According to DFT-HSE06, a C(i) center in 4H-silicon carbide (4H polytype, charge 0, spin 1, about Cs symmetry, nucleus: C with 4 Si at 1.86 to 1.89 Å, 2.77 Å from the atom with the most spin, mean of 2 alike) has a ¹³C Fermi contact term a of 11.9 MHz, a dipolar ¹³C hyperfine coupling constant T (A∥ = a_iso + 2T) of 1.70 MHz, a Voronoi spin population of the atom of 0.031 electrons, a s-orbital spin population in the atom's PAW sphere of 0.004 electrons and a p-orbital spin population in the atom's PAW sphere of 0.015 electrons.